Calculated properties

monoclinic TeSe5 (#5) by optB86b-vdW -> net magnetic moment μ 0.0 Bohr magnetons per atom
triclinic Ta4Sc2O2Se11 (#2) by r2SCAN+rVV10 -> net magnetic moment μ 0.0 Bohr magnetons per atom
orthorhombic BiSrO2Br (#63) by DFT-r2SCAN -> net magnetic moment μ 0.0 Bohr magnetons per atom
rhombohedral Ba3B2Se6 (#167) by r2SCAN+rVV10 -> net magnetic moment μ 0.0 Bohr magnetons per atom
triclinic LiGeBr3 (#1) by r2SCAN+rVV10 -> net magnetic moment μ 0.0 Bohr magnetons per atom
rhombohedral tungsten oxide WO3 (#167) by DFT-r2SCAN -> net magnetic moment μ 0.0 Bohr magnetons per atom
rhombohedral thallium lead chloride TlPbCl3 (#161) by r2SCAN+rVV10 -> net magnetic moment μ 0.0 Bohr magnetons per atom
monoclinic lithium cobalt oxide LiCo2O4 (#10) by DFT-r2SCAN (remark: the magnetic order is undecided) -> net magnetic moment μ 0.0 Bohr magnetons per atom
tetragonal strontium calcium thallium germanide Sr4CaTlGe2 (#140) by DFT-r2SCAN (remark: the magnetic order is undecided) -> net magnetic moment μ 0.0 Bohr magnetons per atom
triclinic potassium niobium tungsten oxide KNbWO6 (#1) by DFT-r2SCAN -> net magnetic moment μ 0.0 Bohr magnetons per atom
tetragonal rubidium palladium chloride Rb2PdCl4 (#123) by r2SCAN+rVV10 -> net magnetic moment μ 0.0 Bohr magnetons per atom
tetragonal Hf3GeO8 (#121) by r2SCAN+rVV10 -> net magnetic moment μ 0.0 Bohr magnetons per atom
karrooite (Ti2MgO5) by r2SCAN+rVV10 -> net magnetic moment μ 0.0 Bohr magnetons per atom
Sb2AsF9 (Ama2) by DFT-r2SCAN -> net magnetic moment μ 0.0 Bohr magnetons per atom
Mn2Be3B (P63/mmc) by DFT-r2SCAN -> net magnetic moment μ 0.0 Bohr magnetons per atom
monoclinic lithium bismuth sulfide Li3BiS3 (#11) by r2SCAN+rVV10 -> net magnetic moment μ 0.0 Bohr magnetons per atom
Rb2ZnTiO4 (I-4) by DFT-r2SCAN -> net magnetic moment μ 0.0 Bohr magnetons per atom
monoclinic potassium aluminum fluoride KAlF4 (#8) by DFT-r2SCAN -> net magnetic moment μ 0.0 Bohr magnetons per atom
orthorhombic vanadium oxide V2O5 (#63) by DFT-r2SCAN -> net magnetic moment μ 0.0 Bohr magnetons per atom
Cs2TlBiBr6 (P21/c) by r2SCAN+rVV10 -> net magnetic moment μ 0.0 Bohr magnetons per atom
trigonal Ga2CdGe2Te2Br2 (#164) by r2SCAN+D4 -> net magnetic moment μ 0.0 Bohr magnetons per atom
orthorhombic Cs3BO3 (#55) by DFT-r2SCAN -> net magnetic moment μ 0.0 Bohr magnetons per atom
monoclinic BaZn2P2O8 (#14) by DFT-r2SCAN -> net magnetic moment μ 0.0 Bohr magnetons per atom
cubic strontium palladium hydride SrPdH3 (#221) by DFT-HSE06 -> net magnetic moment μ 0.0 Bohr magnetons per atom